When Cs2CeAg2Se4 in C2/m is calculated with r²SCAN+rVV10, the electric field gradient Vzz at Cs is -6.57 ×10²¹ V/m², the quadrupole asymmetry parameter for cesium is 0.13, the size of the Cs NMR quadrupolar coupling CQ is 0.545 MHz, the highest zero-field quadrupole resonance frequency of the Cs nuclei is 0.117 MHz, the electric field gradient Vzz at Ag is -1.39 ×10²¹ V/m² and the quadrupole asymmetry parameter for silver is 0.44.
We ran DFT (r2SCAN) on KPO2NH in R-3, #148 and found that its mn* parallel to the (001) plane is 0.53 m₀ and its me* along c is 0.51 m₀.
When Zn2NiCo in I4/mmm, #139 is calculated with r²SCAN+SOC, the Co orbital magnetic moment (spin quantization axis along c) is 0.057 Bohr magnetons, the Ni orbital magnetic moment (spin quantization axis along c) is 0.003 Bohr magnetons, the orbital moment per Co atom (M ∥ a) is 0.070 Bohr magnetons and the orbital moment per Ni atom (M ∥ a) is 0.007 Bohr magnetons.
When Hg2Cs3Cl2F5 in I4/mmm, #139 is calculated with r²SCAN+rVV10, the linear pressure coefficient of Eg is 14.3 meV/GPa, the calculated hydrostatic deformation potential of the gap (dE_g/dlnV) is -0.48 eV and the incompressibility K is 33.5 GPa.
We ran r²SCAN+rVV10 on AgLa5Te4 in Immm, #71 and found that its incompressibility is 58 GPa.
When K3Pu2ZrTe6 in C2/m is calculated with r²SCAN+rVV10, the mean atoms-in-molecules (AIM) charge on K is 0.79 e, the mean atoms-in-molecules (AIM) charge on Pu is 1.55 e, the mean atoms-in-molecules (AIM) charge on Zr is 1.77 e and the mean atoms-in-molecules (AIM) charge on Te is -1.21 e.
When Fe4CeB4 in P4_2/n, #86 is calculated with DFT (r2SCAN), the volume scaling exponent of the magnetic moment is 5.13 and the incompressibility K is 135 GPa.
When the 155Gd Mössbauer spectrum of GdNi2SiH in Cmcm is calculated with DFT (r2SCAN), the δ(Gd) relative to the SmPd3 source is 0.43 mm/s, the e²qQ for Gd is -5.35 mm/s, the electric field gradient Vzz at Gd is -12.1 ×10²¹ V/m² and the quadrupole asymmetry parameter for gadolinium is 0.97.
We ran DFT (r2SCAN) on Sr3B2N4 in P2_12_12_1, #19 and found that its mean atoms-in-molecules (AIM) charge on Sr is 1.55 e, its mean atoms-in-molecules (AIM) charge on B is 2.05 e and its mean atoms-in-molecules (AIM) charge on N is -2.19 e.
We ran DFT (r2SCAN) on Zr2Pd3Au4 in C2/m and found that its volume-normalized absorption cross section of a small nanosphere in water (400–700 nm) is 11 μm²/μm³ and its volume-normalized absorption cross section of a small nanosphere in water (700–1350 nm) is 4.9 μm²/μm³.
When RhCs2Br5 in I4mm, #107 is calculated with r²SCAN+rVV10 shifted to the HSE06 gap, the long-wavelength limit of the optical refractive index n∞ is 1.92, the optical permittivity ε_opt is 3.68, the refractive index at a wavelength of 589 nm is 2.11, the Δn (long-wavelength limit) is 0.145, the Δn at 589 nm is 0.300 and the direct-transition absorption onset at α = 1 × 10⁴ cm⁻¹ is 2.14 eV.
When Al2PtRh in I4/mmm, #139 is calculated with DFT (r2SCAN), the incompressibility is 212 GPa.
When PtRh8La3 in R-3m, #166 is calculated with DFT (r2SCAN), the number of electrons in occupied 5d states per Pt atom is 8.9 and the DOS-weighted average of E − EF over occupied Pt 5d states is -3.36 eV.
We ran DFT (r2SCAN) on Al2AuTi2 in P4/mbm, #127 and found that its resistivity × MFP, worst axis is 50.0 ×10⁻¹⁶ Ω m².
When Ca6As2PCl3 in C2/m, #12 is calculated with r²SCAN+rVV10, the me* is 0.48 m₀.
We ran DFT (r2SCAN) on CuPd8Y3 in R3m, #160 and found that its imaginary dielectric function ε2 (interband only) at 0.5 eV is 80, its imaginary dielectric function ε2 (interband only) at 0.75 eV is 63, its imaginary dielectric function ε2 (interband only) at 1 eV is 37, its imaginary dielectric function ε2 (interband only) at 1.25 eV is 29, its imaginary dielectric function ε2 (interband only) at 1.5 eV is 21 and its imaginary dielectric function ε2 (interband only) at 2 eV is 22.
We ran r²SCAN+rVV10 shifted to the HSE06 gap on RbOH·3H2O in P21/c and found that its refractive index nb at 589 nm is 1.48, its n (λ = 589 nm, E at 12° to a) is 1.48 and its principal refractive index at 589 nm (axis inclined 46° to c) is 1.50.
We ran DFT (r2SCAN) on AlZr2ScN in P4/mmm, #123 and found that its size of the Zr NMR quadrupolar coupling CQ is 72.0 MHz, its highest zero-field quadrupole resonance frequency of the Zr nuclei is 21.0 MHz, its electric field gradient Vzz at Al is -0.29 ×10²¹ V/m², its quadrupole asymmetry parameter for aluminum is 0.00, its size of the Al NMR quadrupolar coupling CQ is 1.04 MHz and its highest zero-field quadrupole resonance frequency of the Al nuclei is 0.313 MHz.
We ran DFT (r2SCAN) on BeCu2GeS4 in I-42m, #121 and found that its incompressibility is 89 GPa.
When Rh5Cr3 in Cmmm, #65 is calculated with DFT (r2SCAN), the shear modulus is 126 GPa, the E-modulus is 315 GPa, the transverse contraction ratio is 0.25, the calculated density is 10.2 g cm⁻³, the incompressibility K is 208 GPa and the A^U is 0.63.
We ran DFT (r2SCAN) on BiPd4BaAs2 in P4/mmm, #123 and found that its Ba 5d partial density of states at the Fermi level per eV per Ba atom is 0.33, its Pd 4d partial density of states at the Fermi level per eV per Pd atom is 0.42, its Bi 6s partial density of states at the Fermi level per eV per Bi atom is 0.046, its Bi 6p partial density of states at the Fermi level per eV per Bi atom is 0.52, its As 4s partial density of states at the Fermi level per eV per As atom is 0.023 and its As 4p partial density of states at the Fermi level per eV per As atom is 0.67.
When Cu5Ag2 in I4/mmm is calculated with DFT (r2SCAN), the unscreened intraband plasma energy is 8.70 eV, the smallest eigenvalue of the unscreened plasma frequency tensor is 8.11 eV, the localized surface plasmon resonance quality factor −ε1/ε2 at 633 nm is 1.9, the absorptance averaged over the solar spectrum in the opaque limit is 17 %, the T_vis of a 10 nm film is 42 % and the width of the photon-energy range with hyperbolic dispersion is 0.00 eV.
When AlCuKF6 in Pnma, #62 is calculated with DFT (r2SCAN) (remark: elastically unstable), the stiffness matrix element C44 is 4.0 GPa, the stiffness matrix element C55 is 32.6 GPa and the stiffness matrix element C66 is -4.3 GPa.
When SnCuCa2 in P4/mmm, #123 is calculated with DFT (r2SCAN), the mean atoms-in-molecules (AIM) charge on Ca is 1.31 e, the mean atoms-in-molecules (AIM) charge on Cu is -1.28 e and the mean atoms-in-molecules (AIM) charge on Sn is -1.33 e.